Crystal  Space group  Functional  Result
cubic ZrNbRu2  Fm-3m, no. 225  r2SCAN meta-GGA  heat of formation -0.5 eV atom⁻¹
rhombohedral Ba2IrNi  R3m, no. 160  rVV10  softest optical mode frequency at q = 0 (negative if unstable) 54.81 cm^-1
trigonal SnPb3Ge4  P3m1, no. 156  r2SCAN meta-GGA  softest optical mode frequency at q = 0 (negative if unstable) 16.03 cm^-1
CoNiB2  Amm2  MACE-MPA-0 (machine-learned potential)  softest optical mode frequency at q = 0 (negative if unstable) 199.3 cm^-1